{"compound": "wurtzite GaN", "space_group": "P63mc", "system": "Ge on Ga's site next to a vacancy of N, charge +1, spin 1/2, about C3v symmetry, nucleus: Ga with 4 N at 1.94 to 1.97 Å, 3.18 Å from the atom with the most spin, mean of 6 alike", "method": "DFT-HSE06", "remark": "the isotropic part lacks core polarization", "smallest-magnitude principal value of the ⁶⁹Ga hyperfine tensor [MHz]": -8.35, "intermediate-magnitude principal value of the ⁶⁹Ga hyperfine tensor [MHz]": -9.02, "⁶⁹Ga principal hyperfine coupling constant (largest in magnitude) [MHz]": -9.83}
{"compound": "third TS of H2PO4⁻-induced Si–N bond scission in aqueous Si(NH2)F2-N(SiH3)2 (a molecular model of silicon nitride)", "system": "3 further explicit waters, etchant at 1 mol/L, associative path; at this point: Si-O forms", "method": "B3LYP-D4/C-PCM", "internuclear distance of the scissile Si–N bond to the leaving group [Å]": 1.732, "imag. freq. (abs. value) [1/cm]": 69, "Si-O distance (forming bond) [Å]": 3.010, "angle between the forming bond and the leaving-group bond [deg]": 174}
{"compound": "intact Al-O bond near the Al2O3/4H-SiC interface on the (0001) face", "system": "1.3 Å into the amorphous Al2O3 from interface 1, the Si face, (0001), of 4H-SiC against Al2O3, total charge 0, reaction: Al-O + H2O → Al-OH + H-O", "method": "DFT-r2SCAN", "remark": "one path at one site in one model; an end point may not be fully relaxed; not checked against measurements", "Ea,fwd [eV]": 1.22, "reverse reaction barrier [eV]": 0.21, "ΔE = E_final − E_initial [eV]": 1.00}
{"compound": "gas-phase ligand exchange MoH2(EtCp)2 + AlCl3 → MoH(EtCp)2Cl + AlHCl2", "method": "PW6B95-D3(BJ)//ωB97X-D3(BJ)", "remark": "not checked against measurements", "ΔH_rxn at 298 K [kJ mol⁻¹]": 73.0}
{"compound": "vitreous GeSe2", "system": "reaction Se-Se + HCl → Se-Cl + H-Se of one molecule with one Se-Se bond, at one 2.4 Å bond picked for a low transition state, with the attacked Se bonded to 1 Ge and 1 Se, and the leaving Se to 1 Ge and 1 Se at an angle of 94° to the bond, in the product", "method": "r2SCAN+rVV10", "remark": "a learned potential made the glass", "attacked selenium to leaving selenium distance [Å]": 5.13, "internuclear distance r between the attacked selenium and the chlorine of the attacking molecule [Å]": 2.44, "d(Cl_molecule–H_transferred) [Å]": 4.45, "distance d(Se–H) between the leaving and transferred atoms [Å]": 1.48}
{"compound": "non-crystalline InGaZnO4 carrying 6.9 OH per nm² of surface", "system": "F atom (in F4Mo; bonded to Mo) of the adsorbed product of the step O-H* + O-MoF5* → (O)2MoF4* + HF (earlier: MoF6 binds at O-H and loses F as HF), θ = 0.86 nm⁻²", "method": "PBEsol ΔSCF on r2SCAN+rVV10 geometries", "remark": "its lab check passed, but had no case like this; one small patch, and a learned potential made the glass; the surface is metastable, as it has a lower form; the product may have lower forms", "BE(F 1s) relative to E_vac of the surface prior to adsorption (single-line experimental calibration) [eV]": 690.36}
{"compound": "a-InGaO (In:Ga = 1:5)", "system": "O atom (bonded to 3 In and 1 Ga; 3.07 Å from the defect) at an O vacancy holding two H (charge 0; as two H on metals; the missing O was bonded to 3 Ga; nearest metals Ga at 2.0 Å, Ga at 2.1 Å, Ga at 2.5 Å, Ga at 3.4 Å and In at 3.5 Å)", "method": "DFT-r2SCAN", "remark": "such values missed their lab check; a learned potential made the glass", "C_Q(¹⁷O) [MHz]": -2.70, "EFG asymmetry parameter η": 0.62}
{"compound": "Ge(100)-2×1 surface saturated with H–Ge–Ge–OH dimers, all oriented the same way within a row", "system": "F atom (bonded to Ge of the surface; one of 2 alike) of reacted F2 (split into 2 × F (on Ge)), θ = 0.78 nm⁻²", "method": "r2SCAN ΔSCF on r2SCAN+rVV10 geometries", "remark": "other products may be lower", "BE(F 1s) relative to E_vac of the surface prior to adsorption (single-line experimental calibration) [eV]": 689.12}
{"compound": "tetragonal rutile tin(IV) oxide", "system": "N substitutional on O next to a N substitutional on O, charge +2, spin 1, about C1 symmetry, nucleus: N with 1 N at 1.28 Å and 3 Sn at 2.24 to 2.41 Å, part of the defect, 1.28 Å from the atom with the most spin", "method": "r2SCAN on HSE06 geometries", "remark": "in a test radical the isotropic part was over 25% off the all-electron value", "¹⁴N Fermi contact hyperfine constant [MHz]": 20.2, "dipolar hyperfine coupling T of ¹⁴N (A∥ = A_iso + 2T) [MHz]": 11.9}
{"compound": "conversion of cyclo[C(CH3)N(CH3)SiHN(CH3)]* into SiHN(C(CH3)(NCH3))(CH3)* on cobalt(0001)", "method": "harmonic transition-state theory on optB88-vdW//rev-vdW-DF2", "remark": "the same calculation in rev-vdW-DF2 missed its lab check on barriers; DFT didn't follow the whole path", "log10(kf/s⁻¹) at 200 °C": 10.1, "log10(kf/s⁻¹) at 300 °C": 10.6, "log10(kf/s⁻¹) at 400 °C": 11.0, "lg(k_rev/s⁻¹) at 300 °C": 9.4}
{"compound": "tetragonal P42/nmc Hf0.5Zr0.5O2 with Sc substituting 12.5% of the cation sites and charge-compensating vacancies on 3.12% of the O sites", "system": "epitaxially strained to the (001) plane of the polar phase at 0% biaxial strain, in its own lowest-energy orientation, single Hf14Zr14Sc4O62 SQS", "method": "DFT-r2SCAN", "remark": "the same calculation in r2SCAN+rVV10 missed its lab check; the tetragonal cell has distorted in this method", "film energy relative to the polar orthorhombic phase (Pca2_1) film [meV per formula unit]": 12.6}
{"compound": "the reaction NiI* → Ni* + I* on Ni/Si-terminated NiSi(010) (axes b < a < c)", "method": "rev-vdW-DF2", "remark": "this method puts whole depositions too far uphill", "reaction energy with each species adsorbed separately [eV]": 0.17}
{"compound": "wurtzite aluminium nitride", "space_group": "P63mc", "system": "Fe substitutional on Al, charge -1, spin 2, about Cs symmetry, nucleus: Al with 4 N at 1.84 to 1.91 Å, 3.09 Å from the atom with the most spin", "method": "DD-PBE0 on HSE06 geometries", "²⁷Al nuclear quadrupole coupling constant (NQCC) [MHz]": -4.44, "spin density integrated over the atom's Voronoi cell [electrons]": 0.005}
{"compound": "vacancy-compensated Pr-doped Pca2₁ ZrO2, Pr on 12.5% of cation sites and vacancies on 3.12% of O sites", "system": "zero stress, one Zr28Pr4O62 special quasirandom structure (SQS)", "method": "DFT-HSE06", "remark": "the polar phase is strongly distorted", "average clamped static dielectric constant": 29.5, "εa at fixed strain (static, long axis)": 22.8, "εb at fixed strain (static)": 30.4, "static relative permittivity εr along the polar c-axis at constant strain": 35.2}
{"compound": "ordered Hf0.5Zr0.5O2", "space_group": "P-1", "system": "Cd substitutional on Zr, ordered alloy, at the chemical-potential limit that minimizes the defect formation energy, μ_Cd = -1.42 eV and μ_Zr = -9.04 eV referenced to the elements", "method": "r2SCAN with HSE06 band edges", "remark": "not checked against measurements", "formation energy in the -2 charge state with the Fermi level at the valence band maximum [eV]": 5.92, "formation energy ΔEf with the Fermi level at the center of the bandgap [eV]": 0.54}
{"compound": "transformation of HF plus SiF3(NHSiF3) into SiF4 plus SiF3(NH2) under aqueous conditions", "system": "non-ionized species at 1 mol·L⁻¹ in pure water, solvent not modeled explicitly", "method": "DLPNO-CCSD(T)/CBS//B3LYP-D4 plus ωB97M-V/SMD solvation", "remark": "checked against only a few measurements; the continuum hydrates HF too weakly", "reaction free energy at 25 °C [kJ mol⁻¹]": -65.9}
{"compound": "single In adatom on clean NiAl(110)", "method": "RPBE", "remark": "the same calculation in r2SCAN+rVV10 missed its lab check on metal adatoms", "adatom binding energy relative to the free atom (negative = bound) [eV]": -2.196}
{"compound": "Ge(GeH3)(SiH3)2-H + HF (Ge-H cleavage in water, SiGe cluster model)", "system": "3 additional explicit water molecules, 1 M etchant, direct pathway without adduct formation", "method": "r2SCAN-D4/SMD//B3LYP-D4", "remark": "this method missed its lab check; the change with temperature is unreliable; ωB97M-V's barriers for Ge and SiGe are far above those from measured etch rates", "log10 of the per-bond transition state theory rate in s⁻¹ at 80 °C in 1 M etchant": -8.5}
{"compound": "amorphous In-Ga oxide (In:Ga = 1:1)", "system": "Ga atom (with a share of the trapped electrons; neighbours O at 1.87, 2.08 and 2.11 Å; nearest metal In at 2.96 Å; 3.32 Å from the defect) at an O vacancy holding one H (charge -1; as H on metal; the missing O was bonded to 3 In and 1 Ga; nearest metals Ga at 1.9 Å, In at 2.4 Å, In at 2.6 Å, In at 2.7 Å and In at 3.1 Å)", "method": "DFT-r2SCAN", "remark": "such values missed their lab check; a learned potential made the glass; it may ionize in a larger cell; metals trap two of the electrons, and in HSE06 such forms are almost never as stable as charge +1; includes a lasting rearrangement of the glass", "⁷¹Ga quadrupole coupling C_Q (eQV_zz/h) [MHz]": -29.5, "EFG asymmetry parameter η": 0.70}
{"compound": "Ru (elemental ruthenium)", "space_group": "P63/mmc", "system": "ordered alloy with Ag substituting for 1 of 16 Ru atoms, cell formula Ru15Ag, SG P-6m2, charge 0", "method": "DFT-PBEsol", "mean lattice parameter ⟨a⟩ (host-cell basis) [Å]": 2.700, "average c-axis length normalized to the host unit cell [Å]": 4.275}
{"compound": "reaction NiCl2* → NiCl* + Cl* on Ni-terminated δ-Ni2Si(100) (axes b < a < c) precovered with 5.7 Cl per nm²", "system": "1.05 nm² surface supercell", "method": "harmonic transition-state theory on RPBE//rev-vdW-DF2", "remark": "the saddle has no imaginary mode on a rigid slab", "log10 of the reactive uptake coefficient at 300 °C, excluding site blocking by the layer": 0.0}
{"compound": "SiO2 on Si0.75Ge0.25(001) strained to Si", "system": "Si dangling bond (backed by two Si and one Ge, a model of the Pb1 centre) with added S near the interface, 1.0 Å into the Si0.75Ge0.25 from interface 1", "method": "HISS", "remark": "one site in one model; the site was built around H, so may be tight; a lower structure may be missing; the passivant also bonds to other atoms; its depth differs with its charge; not checked against measurements", "sulfur binding energy (positive when bound, relative to the free atom) for a charge-conserving reaction at q = -1 [eV]": 4.15, "Eb vs. free S atom (EF = Ec of Si0.75Ge0.25, > 0 if bound) [eV]": 4.15}
{"compound": "a free-standing (001) film of 6 cation layers cut from polar orthorhombic (Pca21) ZrO2", "system": "polar axis c, 1×2 cell, with 2 × (OH⁻ added on the positive face and H⁺ added on the negative face), doped with 2 Lu for Zr and 1 O vacancy per 53 Å² cell, dopants in the outermost cation layer at the polarization's negative face", "method": "LDA on r2SCAN+rVV10 geometries", "remark": "not checked against measurements", "E_sol(Lu), bixbyite Lu2O3 consumed, monoclinic ZrO2 released [eV per Lu]": -0.209}
{"compound": "bare amorphous Al2O3", "system": "recoil ejection of O from the surface, kick along the outward normal to the O atom, which has 2 O-Al bonds to the surface and is outermost, 1.11 nm² cell at 0 K, one trajectory after a recoil of 11.21 eV", "method": "r2SCAN molecular dynamics", "remark": "a learned potential made the glass", "instantaneous Ek of O in the surface-normal direction at 4.73 fs [eV]": 9.80, "instantaneous Ek of O in the surface-normal direction at 10.04 fs [eV]": 6.80, "instantaneous Ek of O in the surface-normal direction at 15.4 fs [eV]": 4.38, "instantaneous Ek of O in the surface-normal direction at 23.35 fs [eV]": 2.90, "instantaneous Ek of O in the surface-normal direction at 32.5 fs [eV]": 2.09, "instantaneous Ek of O in the surface-normal direction at 44.69 fs [eV]": 1.42}
{"compound": "the aqueous cleavage of the Si-H bond of Si(CH3)3-H (a cluster model of hydrogen-rich SiC or SiCO) by HF", "system": "3 further explicit waters, etchant at 1 mol/L, direct path with no adduct", "method": "DLPNO-CCSD(T)/CBS//B3LYP-D4 plus ωB97M-V/SMD solvation", "remark": "this method missed its lab check", "Gibbs free energy barrier at 25 °C (largest rise from the reactants or any preceding minimum) [kJ mol⁻¹]": 141.8, "log10 of the per-bond transition state theory rate in s⁻¹ at 25 °C in 1 M etchant": -12.1}
{"compound": "vacancy-compensated Mg-doped Pca2₁ Hf0.25Zr0.75O2, Mg on 6.25% of cation sites and vacancies on 3.12% of O sites", "system": "zero external stress, single Zr23Hf7Mg2O62 SQS cell, lowest-lying free (unconstrained) switching path found, 32-f.u. cell", "method": "HSE06 on r2SCAN+rVV10 geometries", "calculated VBM–CBM gap (at the transition state) [eV]": 5.49}
{"compound": "a-InZnO (In:Zn = 2:1)", "system": "O atom (bonded to 3 In and 2 Zn; to 3 In and 1 Zn without the defect; 3.93 Å from the defect) at an O vacancy (charge +2; the missing O was bonded to 2 In and 2 Zn; nearest metals Zn at 2.0 Å, In at 2.2 Å, Zn at 2.3 Å, In at 2.4 Å and In at 3.6 Å)", "method": "LAK on r2SCAN geometries", "remark": "such values missed their lab check; a learned potential made the glass; includes a lasting rearrangement of the glass", "C_Q(¹⁷O) [MHz]": -1.57}
{"compound": "bare Cu2O(111)", "system": "C atom (bonded to H, 2 C and Ru; one of 6 alike) of intact adsorbed Ru(EtCp)2, coverage 0.81 per nm²", "method": "PBEsol ΔSCF on r2SCAN+rVV10 geometries", "remark": "its lab check passed, but had no case like this; another termination may be more stable; the surface is metastable, as it has a lower form", "BE(C 1s) relative to E_vac of the surface prior to adsorption (single-line experimental calibration) [eV]": 290.04}
{"compound": "vacancy-compensated Mg-doped Pca2₁ Hf0.5Zr0.5O2, Mg on 6.25% of cation sites and vacancies on 3.12% of O sites", "system": "(111) film, 0% biaxial strain, Hf15Zr15Mg2O62 SQS cell, homogeneous polarization switching via the tetragonal phase", "method": "DFT-r2SCAN", "remark": "the same calculation in r2SCAN+rVV10 missed its lab check; the tetragonal structure is distorted; real films switch at far lower fields", "intrinsic coercive field for forward switching, from the steepest slope of the energy path [MV/cm]": 10.4, "theoretical intrinsic coercivity from the steepest slope of the polarization-reversal path, backward [MV/cm]": 9.2}
{"compound": "InP(110) + 2.7 I/nm² (adsorbed on the bare surface)", "system": "reaction I(g) → I(surface), surface unit cell of 1.47 nm²", "method": "r2SCAN+rVV10", "remark": "this method missed its lab check on metals; a rebuilt layer, which a real surface needn't reach", "mean energy of reaction for building up this coverage from zero [eV]": -2.49}
{"compound": "hydroxylated monoclinic ZrO2(001), with 7.5 bridging OH per nm²", "system": "Hf atom (in C7H11HfN; bonded to N and 5 C, and to 3 O of the surface) of the adsorbed product of the step O-H* + O-Hf(C5H5)(NMe2)2* → (O)2Hf(C5H5)(NMe2)* + HNMe2 (earlier: HfCp(NMe2)3 binds at O-H and loses NMe2 as HNMe2), coverage 0.93 per nm²", "method": "HSE06 ΔSCF on r2SCAN+rVV10 geometries", "remark": "its lab check passed, but had no case like this; its calibration, in a metal, may not carry over; the product may have lower forms; less sure for a transition metal in a compound", "BE(Hf 4f7/2) relative to E_vac of the surface prior to adsorption (single-line experimental calibration) [eV]": 21.18}
{"compound": "4H-carborundum", "system": "C vacancy next to a Sc substitutional on Si, 4H polytype, charge 0, spin 1/2, on the hexagonal site of C and the quasi-cubic site of Si, about Cs symmetry, nucleus: C with 4 Si at 1.87 to 1.90 Å, 4.9 Å from the atom with the most spin, mean of 2 alike", "method": "PBEsol on HSE06 geometries", "isotropic ¹³C hyperfine coupling constant [MHz]": 16.8, "b(¹³C) (where A∥ = a + 2b) [MHz]": 2.78, "spin density integrated over the atom's Voronoi cell [electrons]": 0.032}